At the PET-OMat-S (machine-learned potential) level, gallium substituting for silicon in B20 RhSi [P2<sub>1</sub>3] (1 out of 16) shows a ΔE<sub>sub</sub> of 0.10 eV. According to SevenNet-0 (machine-learned potential), bismuth substituting for tin (next to 3 S and 3 Se) in a sheet of Sn<sub>3</sub>S<sub>2</sub>Se<sub>4</sub> (1 out of 9) has a ΔE<sub>sub</sub> of 0.54 eV. At the SCAN level, tungsten substituting for tantalum (next to 4 Nb and 4 Ta) in NbTa<sub>3</sub> [Fm-3m] (1 out of 24) (remark: doubtful: it includes the strain energy of another functional's geometry) shows a ΔE<sub>sub</sub> of -0.16 eV. According to DFT (PBE), aluminum substituting for silicon in Ge<sub>3</sub>SiO<sub>8</sub> [P2/m] (1 out of 4) has a ΔE<sub>sub</sub> of 0.49 eV.